Crystal; Space group; Case; Functional; Remark; ΔEf [eV]
tetragonal Mg₃ScNi₄; P4/mmm; neutral Sc monovacancy, supercell size: 32 atoms, reference: pure elements; GGA-PBEsol; -; 3.4
hexagonal BaCu₂Al₃; P6/mmm; neutral Al interstitial, supercell size: 36 atoms, reference: pure elements; PET-OMat-S (machine-learned potential); doubtful: a label or description may not fit the structure that was computed; 1.7
monoclinic ordered ZnSe₀.₅Te₀.₅; Cm; neutral Se monovacancy (site 1 of 3), supercell size: 36 atoms, reference: pure elements; HSE06; doubtful: it includes the strain energy of another functional's geometry; 3.6
hexagonal ZrCu₅; P6/mmm; neutral Cu monovacancy (12-fold site), 36-atom supercell, Cu-rich conditions; WC; doubtful: it includes the strain energy of another functional's geometry; 1.5